* Be4Al6O12S (I-43m, cubic): HSE06 calculated min. direct gap 5.53 eV
* CsSc8Te10 (Pmm2), no spin: r²SCAN crystallographic density Dx 4.94 g/cm³, cohesive energy (E_coh) 4.35 eV/atom, electronic DOS g(EF) 0.317 per eV per atom
* CoTe (10-11) (P6_3/mmc, hexagonal): r²SCAN surface energy per unit area 0.47 J m⁻²
* YPt5Si (001) (P4/mmm, tetragonal): r²SCAN work function φ 5.16 eV
* TiW3O5(PO4)4 (Pc, monoclinic), non-spin-polarized: r²SCAN+U crystallographic density Dx 4.57 g/cm³
* Sc3IrIn5 (P-62m, hexagonal), neutral In monovacancy (V_{In}), under indium-rich conditions: r²SCAN energy of formation 1.51 eV
* Na8Al6HSi6O26Br (01-1) (P1, triclinic): r²SCAN surface energy per unit area 1.09 J m⁻²
* Rb3Nd3SeS5 (0001) (P6_3, hexagonal): r²SCAN surface energy per unit area 0.44 J m⁻²
* Mg2Ga2Se5 (P-3m1, trigonal): r²SCAN+rVV10 cell volume per atom 23.2 Å³/atom
* NdSmGa2O6 (P2_1/m, monoclinic): r²SCAN bulk elastic modulus 190 GPa
* Cu2ZnSiS4 (I-42m, tetragonal): r²SCAN+rVV10 crystallographic density Dx 4.10 g/cm³, energy relative to competing phases 11 meV atom⁻¹, cohesive energy (E_coh) 4.04 eV/atom [experiment: Cu2ZnSiS4 (orthorhombic wurtz-stannite, Pmn21): density 3.94 g/cm³ (observed)]
* SiAsS (Pnna), anion: S: HSE06+D3 ΔE_rxn for hydrolytic decomposition yielding H2S -1.21 eV per H₂O
* Ca7Mn16BeAs16 (001) (Cm, monoclinic): r²SCAN (remark: may be polar) surface energy per unit area 1.07 J m⁻²
* SrBAsO5 (P3_1, trigonal), neutral O monovacancy (V_{O}): r²SCAN with the RPA's correction oxygen vacancy energy E_vac with the random-phase approximation (RPA) correction 2.48 eV
* LiCrSiO4 (Cmcm, orthorhombic), neutral O monovacancy (V_{O}), under oxygen-rich conditions: r²SCAN+U energy of formation 5.81 eV
* double perovskite Sr2AlTaO6 (Fm-3m, cubic), Cu in an interstitial position (Cu_{i}): r²SCAN, against HSE06's band edges donor CTL below the CB minimum 0.48 eV, acceptor ionization energy ΔEA from the valence band edge 4.72 eV, deepest defect level measured from the nearest band edge 2.25 eV
* AgZnBeAlTe4 (P222, orthorhombic): HSE06 calculated min. direct gap 1.78 eV
* Cs2CrO4 (C2/m): r²SCAN+U net magnetization 0.00 μ_B/atom
* Ir2B3 (P63/mmc), (0001) surface: RPA, on RPBE's structures ΔE_ads of CO at the RPA level -1.23 eV
* PbTaO2N (P31): r²SCAN cell volume per atom 13.5 Å³/atom
* Ba2V2Te2O11 (P2_1/m, monoclinic): HSE06 calculated VBM–CBM gap 4.58 eV
* CsB2C4N (001) (C2/c, monoclinic): r²SCAN+rVV10 surface energy per unit area 0.41 J m⁻²
* TaMo35N19 (Cm, monoclinic): r²SCAN electronic DOS g(EF) 0.429 per eV per atom
* Cs2BiS2 (Pc): r²SCAN+rVV10 calculated VBM–CBM gap 1.74 eV
* K4PtO5 (C2, monoclinic): r²SCAN formation energy from the elements -1.12 eV/atom
* Ru2PtGa3 (Cmmm): r²SCAN net magnetization 0.00 μ_B/atom
* ZnBe2O3 (I-4m2, tetragonal): HSEsol calculated VBM–CBM gap 5.10 eV
* Fe10BeZn (P4/mmm, tetragonal): r²SCAN formation energy from the elements 0.00 eV/atom
* HgBe7Te8 (Pm, monoclinic): r²SCAN+rVV10 cell volume per atom 23.9 Å³/atom
* Ra2P (I-42d), (112) surface: r²SCAN+D4 surface energy per unit area 0.40 J m⁻²
* NbI2 (I-4m2, tetragonal): optB86b-vdW crystallographic density Dx 4.82 g/cm³, energy relative to competing phases 123 meV atom⁻¹, electronic DOS g(EF) 0.39 per eV per atom
* GeSi4H2 (P-3m1), (01-13) surface: r²SCAN+D4 surface energy per unit area 1.08 J m⁻²